First-principles data

The (110) surface of TiPtO<sub>4</sub> (I4<sub>1</sub>md) (film thickness 13.8 Å) was studied in BEEF-vdW (remark: doubtful: it includes the strain energy of another functional's geometry), where its surface energy σ equals 1.3 J/m2.